Calculated properties

According to r²SCAN+rVV10+SOC, the H_i^{0} defect in rhombohedral Ca2NiRh3 (R-3m, No. 166) (24-atom host supercell) has a density of states within about 0.4 eV of the Fermi energy of 0.787 states/eV per atom.
According to AM05, a (110)-oriented surface of tetragonal AuNi3Zn2 (P4/mmm, No. 123) (7.9 Å thick layer) has a WF of 4.42 eV.
According to r²SCAN+rVV10, the I_S defect in rhombohedral GaS (R-3m, No. 166) (1-in-14 replacement) has a substitution energy of 2.49 eV.
According to HSE06 hybrid DFT, a (001)-oriented surface of monoclinic Ca2N3Nb (C2/c, No. 15) (10.5 Å thick layer) has an electron affinity (EA) of 1.52 eV.
At the HSE06 hybrid DFT level, a (11-20)-oriented surface of rhombohedral As2CrLa (R-3m, No. 166) (6.0 Å thick layer) shows a net magnetic moment μ of 0.78 μB/atom.
At the HSE06 hybrid DFT level, a (010)-oriented surface of orthorhombic Ca2MnO4 (Pbam, No. 55) (13.9 Å thick layer) shows a surface energy σ of 1.67 J/m2.
According to r²SCAN+D3(BJ), monoclinic Nb2PdSe6 (C2/m, No. 12) has a density of states within about 0.4 eV of the Fermi energy of 0.186 states/eV per atom.
According to HSE06 hybrid DFT, the Pd_Cu defect in tetragonal Cu2Ti3W (P4/mmm, No. 123) (x_Pd = 6.25%) has a density of states within about 0.4 eV of the Fermi energy of 0.822 states/eV per atom.
According to EAM (force field), a (010)-oriented surface of orthorhombic MoTaW2 (Immm, No. 71) (4.5 Å thick layer) has a surface energy σ of 2.33 J/m2.
At the HSE06@PBE level, a (11-20)-oriented surface of rhombohedral AgF2H (R-3m, No. 166) (9.2 Å thick layer) shows an electron affinity (EA) of 3.63 eV.
At the DFT (PBEsol) level, Ge substituting for Si in Rh4NiSi2 (R-3m) (1 in 8) shows a substitution energy of 0.86 eV.
According to HSE06 hybrid DFT, the (11-20) surface of IrB3 (P63/mmc) (7.3 Å film) has a density of states within about 0.2 eV of the Fermi energy of 0.253 states/eV per atom.
According to PBEsol+DMFT, monoclinic Cu6Ga2Ta3Ti (Cm, No. 8) has a calculated band gap of 0.00 eV.
At the MACE-MPA-0 (machine-learned potential) level, the V_Ti^{0} defect in tetragonal Ge2NbTi2 (P4/mbm, No. 127) (40-atom supercell, elemental reference states) shows an E_f of 2.79 eV.
At the DFT (PBEsol) level, ZrTi3N4 (Pmmm) shows a density of states within about 0.4 eV of the Fermi energy of 0.397 states/eV per atom.
According to SevenNet-0 (machine-learned potential), a (010)-oriented surface of orthorhombic Ca2SrTe3 (Immm, No. 71) (16.1 Å thick layer) has a surface energy σ of 0.25 J/m2.
At the DFT-LDA level, the (110) surface of MgPd2Zn (P4/mmm) (8.3 Å film) (remark: doubtful) shows a density of states within about 0.2 eV of the Fermi energy of 0.344 states/eV per atom.
At the MS-PBEl level, a (11-20)-oriented surface of trigonal AuBiCuIn (P3m1, No. 156) (4.3 Å thick layer) (remark: doubtful: it includes the strain energy of another functional's geometry) shows a surface energy σ of 0.65 J/m2.
At the r²SCAN+rVV10 level, the Vac_Co^{0} defect (next to 11 Co and 1 V) in tetragonal Co8V (I4/mmm, No. 139) (27-atom host supercell) (remark: doubtful) shows a density of states within about 0.4 eV of the Fermi energy of 0.787 states/eV per atom, a DOS spin polarization near E_F of -59.25 %, a net μ_spin per cell of 33.42 Bohr magnetons and a maximum local spin moment of 1.826 Bohr magnetons.
At the HSEsol+SOC level, the (0001) surface of In2Se (P63/mmc) (16.9 Å film) shows a calculated band gap of 0.00 eV.
According to r2SCAN meta-GGA, a neutral W-on-Br antisite in K2WCl4Br2 (I4/m) (36-atom cell) has a mean radial displacement of the defect's first coordination shell (positive outward) of -1.522 Å and a maximum host-atom displacement Δr_max of 1.522 Å.
According to HISS, a (10-10)-oriented surface of hexagonal CuGe2Pt3Sc3 (P-62m, No. 189) (22.7 Å thick layer) has a density of states within about 0.2 eV of the Fermi energy of 0.358 states/eV per atom.
According to DFT (PBEsol), monoclinic Ge2Ir (C2/m, No. 12) (remark: doubtful) has a density of states within about 0.4 eV of the Fermi energy of 0.344 states/eV per atom.
At the DFT-LDA level, tetragonal Ni4Zn (I4/m, No. 87) shows a density of states within about 0.2 eV of the Fermi energy of 1.348 states/eV per atom, a DOS spin polarization near E_F of -48.78 % and a maximum local spin moment of 0.278 Bohr magnetons.
According to v2-sregTM, a two-dimensional (2D) nanosheet of monoclinic NbS8W3 (Pm, No. 6) (2L) has a density of states within about 0.2 eV of the Fermi energy of 0.291 states/eV per atom.
At the HSE06 hybrid DFT level, the (010) surface of sanguite (KCuCl3) (P21/c) (13.7 Å film) (remark: not the ground state) shows an electron affinity (EA) of 4.04 eV.
At the PET-OMat-S+D3(BJ) (machine-learned potential) level, the V_Ag^{0} defect in cubic Ag3HfNaS4 (P-43m, No. 215) (36-atom supercell, elemental reference states) shows an E_f of 0.81 eV.
According to DFT (PBEsol), the V_Hf^{0} defect in monoclinic HfPt7 (C2/m, No. 12) (supercell size: 32 atoms, chemical potential limit: Pt-rich) has an E_f of 0.69 eV.
According to r2SCAN meta-GGA, I substituting for Te in Cu3NbS2Te2 (Cmm2) (1 in 8) has a net μ_spin per cell of 1 Bohr magnetons and a maximum local spin moment of 0.429 Bohr magnetons.
At the DFT (PBEsol) level, tetragonal Cd2Li2Ti (P4/m, No. 83) shows a density of states within about 0.4 eV of the Fermi energy of 0.703 states/eV per atom, a DOS spin polarization near E_F of 32.75 % and a maximum local spin moment of 1.464 Bohr magnetons.
At the r²SCAN+D3(BJ) level, the Sn_i^{0} defect in trigonal Ge2SSe7Sn2 (P3m1, No. 156) (36-atom host supercell) shows a calculated E_LUMO − E_HOMO of 0.000 eV.
At the WC level, a (010)-oriented surface of orthorhombic Ni3RhSi2 (Pmc2_1, No. 26) (13.8 Å thick layer) shows a density of states within about 0.2 eV of the Fermi energy of 0.319 states/eV per atom.